* Na6 O1 S8 Si3 in No. 14, on the r2SCAN structure: PBEsol-1/2 calculated smallest direct gap 4.54 eV
* β-NaFeO2: HSE calculated smallest direct gap 4.68 eV
* ilmenite NaBiO3 in R-3: r²SCANh calculated smallest direct gap 2.69 eV
* empressite (AgTe), on the r2SCAN+rVV10 structure: G0W0@HSE06 calculated smallest direct gap 0.92 eV; vs expt.: band gap = 0.73 eV (orthorhombic)
* antifluorite Li2Te in Fm-3m: r²SCAN0 calculated smallest direct gap 5.05 eV
* AuSe (gold selenide) in No. 12: HSEsol calculated smallest direct gap 1.59 eV
* RbAuI3 (rubidium gold iodide) in No. 12: PBE0 calculated smallest direct gap 2.43 eV
* γ-Ge3N4 in No. 227, on the r2SCAN structure: DD-RSH-CAM with spin-orbit coupling calculated smallest direct gap 3.86 eV
* orthorhombic perovskite LaInO3, on the r2SCAN structure: HISS calculated smallest direct gap 5.19 eV
* corundum-type Mg4Ta2O9 in No. 165: r²SCAN0 calculated smallest direct gap 7.18 eV
* gamma-CuI in F-43m: r²SCAN+rVV10, corrected for spin-orbit coupling calculated smallest direct gap 1.52 eV; vs expt.: band gap = 3.1 eV (zincblende)
* c-BAs: HSE06+D3 calculated smallest direct gap 4.16 eV; vs expt.: smallest direct gap = 4.12 eV (298 K, ellipsometry)